Calculated properties

Tl2InVBr6 in P-1 by r2SCAN+U+rVV10 => hole effective mass along a direction 13° from [11−1] 1.0 mₑ, hole effective mass along a direction 14° from [1−10] 1.3 mₑ, hole effective mass at 10° from the c axis 2.1 mₑ